Relaxed structures from a DFT study of the gas-phase protolysis SiCl2(CH3)(N(CH3)2) + HCl → SiCl3N(CH3)2 + CH4

They can include metastable forms and fragments. Learned potentials proposed many of the starting structures.

A free molecule (3 C, 2 Cl, 9 H, 1 N and 1 Si atoms, singlet), relaxed in ωB97X-D3(BJ):
16
pbc="F F F"
C 1.014 1.772 0.297
H 2.098 1.591 0.174
H 0.672 2.395 -0.541
H 0.863 2.346 1.228
N 0.261 0.528 0.346
C 0.636 -0.332 1.456
H 0.484 0.196 2.414
H 1.698 -0.64 1.404
H 0.017 -1.239 1.476
Si -0.455 -0.101 -1.056
C -1.5 -1.59 -0.737
H -2.255 -1.38 0.036
H -2.02 -1.864 -1.667
H -0.889 -2.45 -0.424
Cl -1.585 1.372 -1.931
Cl 0.961 -0.604 -2.474
